First-principles data

WC run on KScO2 (P63/mmc) finished: volume = 13.4 Å³/atom
HSE06 hybrid DFT run on LaRhSi3 (I4mm) (remark: without LO-TO splitting) finished: highest zone-center phonon = 369 cm-1
r2SCAN meta-GGA run on BaLa2Ni (R3m) finished: density = 5.118 g/cm³, mean distance to the nearest neighbour = 3.175 Å, lattice constant a = 4.190 Å, lattice constant c = 30.33 Å, mean distance from the Ni site to its 6 nearest neighbours = 2.839 Å
DFT-LDA run on HgSiS (Pmn21) finished: volume = 19.8 Å³/atom